First-principles data

With GGA-PBEsol, we obtain for CdZrO₃ (cadmium zirconate) (space group R3c) (+0.5% biaxial strain parallel to (10-10)) a c lattice constant of 14.57 Å, a mass density of 6.442 g/cm^3, an average nearest-neighbour interatomic distance of 2.091 Å, a shortest center-to-vertex distance in the Zr coordination polyhedron of 2.056 Å, a longest Zr–X distance (X = first-shell neighbor) of 2.169 Å and a strain along the (10-10) plane normal of -0.481 %.